Computed values

PBEsol run on SrCd2Ga2 [#139], r2SCAN structure finished: resistivity–mean free path product for transport along a, constant-λ approximation = 17.3 ×10⁻¹⁶ Ω m², (ρ₀λ)_c, constant mean free path = 11.0 ×10⁻¹⁶ Ω m², resistivity times electron mean free path (same λ for all states, from the directional mean of the conductivity) = 14.5 ×10⁻¹⁶ Ω m²
r2SCAN+rVV10//rev-vdW-DF2 run on F-adsorbed PtSi(011) (Si termination, axis order b < a < c), 1.58 nm² cell (remark: not checked against measurements; the surface itself rearranges; may be far too high, as forms that rebuild the surface were set aside) finished: adlayer formation energy per adsorbate at 6.3/nm², with gas-phase F2 as the reference state = -4.64 eV, adlayer formation energy per adsorbate at 10.1/nm², with gas-phase F2 as the reference state = -4.13 eV
HSE06 + Boltzmann transport with a constant mean free path run on phi-AgIn2, r2SCAN structure (remark: the same calculation in r2SCAN missed its lab check; the mean Hall coefficient's sign depends on the scattering that is assumed) finished: ordinary R_H at 295 K (H ∥ a, low-field limit, negative if electron-like) = 0.619 ×10⁻¹⁰ m³/C, initial slope dρ_H/dB of the ordinary Hall resistivity at 295 K for B ∥ c (negative if electron-like) = -0.282 ×10⁻¹⁰ m³/C, ordinary Hall coefficient R_0 in the weak-field limit at 295 K, averaged over directions (negative for electron-like carriers) = 0.319 ×10⁻¹⁰ m³/C
scalar-relativistic Hartree-Fock run on P–Cd pair (neutral atoms, isolated), lowest electronic state found, relative to the separate atoms (remark: not checked against measurements) finished: interaction potential at an internuclear distance of 0.6 Å = 778.3 eV, interaction potential at an internuclear distance of 0.7 Å = 480.2 eV, interaction potential at an internuclear distance of 0.8 Å = 294.2 eV, interaction potential at an internuclear distance of 0.9 Å = 179.4 eV, interaction potential at an internuclear distance of 1 Å = 112.4 eV, interaction potential at an internuclear distance of 1.1 Å = 72.71 eV
HSE06 ΔSCF on r2SCAN geometries run on a-In-Zn-O (cation ratio In:Zn = 1:1), In atom (neighbours O at 2.04, 2.06 and 2.10 Å; H at 1.75 Å; nearest metal Zn at 2.97 Å; 1.75 Å from the defect) at interstitial H (charge -1; as H on metal; nearest metals In at 1.7 Å, In at 1.9 Å, In at 2.7 Å, In at 2.8 Å and In at 3.4 Å) (remark: not checked against measurements; a learned potential made the glass; usually not the lowest form at this charge; without the cell's charged background, about 0.2 eV higher per unit of positive charge) finished: ΔBE(In 3d) relative to the In mean in the defect-free film = 0.44 eV
ωB97M-V/C-PCM//B3LYP-D4 run on Sn-O bond breaking by acid hydrolysis (H3O⁺, aqueous) in the Sn(OH)3-OSn(OH)3 cluster model of SnO2, no further explicit waters, etchant at 1 mol/L, hydrolysis (remark: this method missed its lab check; the change with temperature is unreliable; the metal has fewer neighbors than in many solids, so may react far more easily than its film; the metal may hold too few waters; with so few waters the separated reactants lie too high, so the etchant seems too reactive; ωB97M-V's barriers on metals are below measured ones; forms with a further bridge, which can be much lower, were left out) finished: common logarithm of the transition-state theory (TST) rate per bond per second in 1 molar etchant at 80 °C = 2.6, common logarithm of the transition-state theory (TST) rate per bond per second in 1 molar etchant at 160 °C = 4.4
LDA on rescaled PBEsol geometries run on Ir(775) [#225], unreconstructed, vicinal to (111) (remark: not checked against measurements) finished: vacuum work function = 5.67 eV; vs lab value: Ir (phase not stated): work function 5.4 eV (zero-temperature intercept of linear fit in T)
LC-ωPBE-D3(BJ)/SMD//B3LYP-D4 run on the aqueous reaction H2O + SiH(OH)(GeH3)2 → SiH(OH)2(GeH3) + GeH4, undissociated molecules at 1 mol/L in pure water, no explicit solvent (remark: checked against only a few measurements) finished: Gibbs free energy of reaction at 25 °C = -86.8 kJ mol⁻¹
RPBE//r2SCAN+rVV10 run on (100) silicon with a 2×1 dimer reconstruction and every dimer atom singly H-terminated, etch step (*Si)2(*SiH)SiH + NF2(g) → (*Si)2(*SiH)Si• + NHF2(g) (NF2• taking H), 1.18 nm² cell (remark: not checked against measurements) finished: energy change on adsorption of the intact reactant (negative if bound) = 0.16 eV, net energy change from isolated reactants to isolated products = 0.18 eV, reaction energy before product desorption (relative to isolated reactants) = 0.30 eV, desorption energy of the gas-phase product = -0.12 eV
ωB97X-D3(BJ) run on gaseous CaCl⁻, singlet, anion of: calcium monochloride finished: calcium–chlorine distance = 2.530 Å
B2GP-PLYP-D3(BJ)//ωB97X-D3(BJ) run on loss of OH from AsO(OH) to give AsO in the gas phase (remark: not checked against measurements) finished: 0 K bond dissociation energy = 3.88 eV
r2SCAN+rVV10 run on H2S adsorbed on OH-terminated amorphous Ta2O5 (4.7 OH nm⁻²), coverage 0.79 per nm², intact (remark: one small patch, and a learned potential made the glass; the surface is metastable, as it has a lower form) finished: q_ads (Bader, net) = 0.08 e, E_vac(after adsorption) − E_vac(before adsorption) = -0.02 eV
PBEsol on r2SCAN geometries run on Mo at an W site in a-W2C, mean over sites (remark: not checked against measurements; a learned potential made the glass) finished: energy of substitution with Mo and W chemical potentials taken from the bulk elements = -0.27 eV
r2SCAN run on monoclinic HfO2 [P21/c], S on O's site next to interstitial H, charge -1, at a 3-fold site of O, C1 symmetry, atom: the defect's H, with 2 Hf and 2 O as neighbours finished: highest single-atom vibrational wavenumber with all other atoms frozen = 1602 1/cm, single-atom vibrational frequency along the axis of intermediate stiffness with all other atoms frozen = 1192 1/cm, Einstein-oscillator wavenumber ν̃_E for one atom vibrating along its axis of smallest force constant in an otherwise rigid lattice = 904 1/cm
r2SCAN ΔSCF run on amorphous Ga-Zn oxide (Ga:Zn = 1:2), O atom (neighbours Ga at 1.86 Å (which has 4 O), Zn at 1.97 Å (4 O), Zn at 2.01 Å (4 O), Zn at 2.34 Å (4 O); 1.54 Å from the defect) at an O vacancy (charge +2; the missing O was bonded to 2 Ga and 2 Zn; nearest metals Zn at 1.6 Å, Zn at 2.1 Å, Ga at 2.4 Å, Ga at 2.9 Å and Zn at 3.1 Å) (remark: not checked against measurements; a learned potential made the glass; includes a lasting rearrangement of the glass; without the cell's charged background, about 0.2 eV higher per unit of positive charge) finished: ΔBE(O 1s) relative to the O mean in the defect-free film = 0.63 eV
scalar-relativistic ωB97M-V run on Nb–I pair (neutral atoms, isolated), lowest electronic state found, relative to the separate atoms (remark: not checked against measurements) finished: interaction potential at an internuclear distance of 2.4 Å = -2.888 eV
LAK + Boltzmann transport run on fcc Cu(110) surface with one Ta adatom per surface cell, 108 Å² surface cell (remark: the same calculation in r2SCAN missed its lab check) finished: fraction of drift momentum lost in surface scattering, 1 - p (0 if specular) = 0.633, direction-averaged (ρ − ρ_bulk)·d per surface of a thick film = 8.35 μΩ cm nm, (ρ − ρ_bulk)·d per surface of a thick film, current parallel to [1-10] = 8.15 μΩ cm nm, (ρ − ρ_bulk)·d per surface of a thick film, current parallel to [001] = 8.55 μΩ cm nm, σ_d (diffuse scattering, per defect) = 56.8 Å², added resistivity × thickness versus the clean surface, scaled to one defect per nm² = 7.49 μΩ cm nm
ωB97M-V/C-PCM//B3LYP-D4 with no outer waters run on complex formation equilibrium C2H3N3 + [Pt(H2O)4]²⁺ ⇌ [Pt(C2H3N3)(H2O)3]²⁺ + H2O in aqueous medium, ligand, in any protonation state: 1,2,4-triazole (remark: the same calculation in ωB97M-V/SMD missed its lab check) finished: log₁₀ K_bind (25 °C) = 16.5
HISS run on a Zn vacancy with added 2 H near the interface of amorphous HfO2 on amorphous InGaZn4O7, 2.2 Å into the amorphous InGaZn4O7 from interface 1 (remark: one site in one model; the defect moves or rebonds away from this site; includes a wider rearrangement of the stack; not checked against measurements) finished: total detachment energy of 2 H to free atoms at unchanged charge state 0 = 8.99 eV
r2SCAN run on an extra Cu atom in amorphous TiN, relaxed from the largest voids, mean over sites (remark: a learned potential made the glass) finished: Bader charge of Cu at rest = 0.11 e, Bader volume of Cu at its equilibrium site = 12.7 Å³, Cu magnetic moment at the energy minimum = 0.0 Bohr magnetons, relaxed NN distance around Cu = 1.94 Å
r2SCAN run on interstitial H in amorphous In-Ga-Zn oxide (In:Ga:Zn = 3:1:2), mean over O sites bonded to 3 In + 1 Zn (remark: a learned potential made the glass; not checked against measurements) finished: E − ⟨E⟩ over O sites at q = +1 = 0.05 eV
r2SCAN+rVV10 run on rock salt GaN with Ca on 8.33% of the cation sites and Ta on 4.17% of the cation sites, stress-free, one quasi-random Ga42Ca4Ta2N48 cell finished: Ga effective coordination number = 5.7, mean bond length at Ga sites = 2.112 Å, Ta effective coordination number = 5.8, mean bond length at Ta sites = 2.095 Å, Ca effective coordination number = 6.0, mean bond length at Ca sites = 2.309 Å
r2SCAN run on an interstitial O2 molecule in amorphous In-Ga-Zn oxide (In:Ga:Zn = 5:1:6), charge 0, as a triplet O2 molecule, with O bonded to no metal, and O bonded to no metal (remark: a learned potential made the glass) finished: r(O–O) = 1.214 Å, highest harmonic LVM wavenumber of the defect in a rigid host = 1507 1/cm, average net Bader charge on that O = -0.08 e
r2SCAN+rVV10//rev-vdW-DF2 run on decomposition of CH3NCCH2* to CH3NCCH* and H* on the Sc/Si-terminated (010) surface of ScSi indexed with c < a < b (remark: the same calculation in rev-vdW-DF2 missed its lab check) finished: E_a from the adsorbed reactant = 0.90 eV, energy of the activated complex relative to the reactant in the gas phase = -2.02 eV